PBEsol ΔSCF on r²SCAN+rVV10 geometries run on hydroxylated anatase TiO2(001) surface (4.7 terminal OH/nm²), surface Ti atom (bonded to 6 O; 1.5 Å below the adsorbate-free surface's top heavy atom) beside reacted SiH2I2 (split into H2ISi (on O) and I (on Ti)), coverage = 0.78/nm2 (remark: its lab check passed, but had no case like this; the real surface's full reconstruction is left out; other products may be lower; less sure, as electrons probably drifted into a level that the hole pulls down; less sure for a transition metal in a compound) finished: ΔBE(Ti 2p3/2) vs. the substrate peak = -0.57 eV